compound	symmetry	functional	calculated E_gap [eV]
Na3BeCl5	No. 225	hybrid DFT (HSE06)	5.6
CsV2F7	No. 5	r²SCAN+U	1.4